Simulation summary

thortveitite-type Sc2Ge2O7 [C2/m], -3% biaxial strain in the (100) plane by optB88-vdW => strain energy 13.28 meV/atom, mean in-plane stress (negative in compression) -5.559 GPa
Be4 Hg2 S3 Se3 [P3m1] by DFT (LDA) => calculated E_g (direct) 1.007 eV
Ca-Ni-Pd-Rh compound Ca₆Ni₃PdRh₂ [Immm] by PET-OMat-S (machine-learned potential) => compression modulus 57 GPa
silver magnesium indium selenide AgMgInSe₃ [Cm] by AK13 (remark: doubtful) => m_h* (harmonic average over directions) 1.089 m₀
potassium rubidium mercury telluride KRbHgTe [F4̄3m] by WC => m_h* (harmonic average over directions) 0.549 m₀, Hill shear modulus 9.48 GPa, modulus of elasticity (Hill average) 23.81 GPa, C11 24.85 GPa, C12 11.93 GPa
Y-Co-Al compound YCoAl₂ [Cmcm] by SG4 => average volume per atom 17.2 A^3/atom
Mo-Zn compound MoZn₂ [R3̄m], cell parameters taken from MoPd₂ by DFT (LDA) => density of electronic states g(E) within roughly 0.2 eV on either side of the Fermi level 0.549 states/eV per atom, mean carrier speed at the Fermi energy 5.097 10⁵ m/s
Ba3 Cl2 I1 P3 Sr3 [Cm], (001) biaxial strain, ε = -2.4% by PET-OMat-S (machine-learned potential) => lowest zone-centre optic mode frequency (negative when imaginary) 54.15 cm⁻¹
Ti2V3Ni [R-3m] by HSE12 => density of electronic states g(E) within roughly 0.2 eV on either side of the Fermi level 0.532 states/eV per atom
Ta-Rh-Co-Cu compound TaRhCoCu [F4̄3m] by PET-OMat-S (machine-learned potential) => lowest zone-centre optic mode frequency (negative when imaginary) 158.8 cm⁻¹
Ca1 O1 S1 Zn1 [P6₃mc] by PBEsol+D3 => average volume per atom 16.7 A^3/atom
yttrium tantalum niobium selenide Y₂TaNbSe₈ [C2] by DFT-PBEsol => compression modulus 68 GPa